Calculated properties

Within r2SCAN+U+rVV10, Co2(TeO3)Cl2 (space group P2_1/m, no. 11) is found to have a formation enthalpy of -1.2 eV per atom.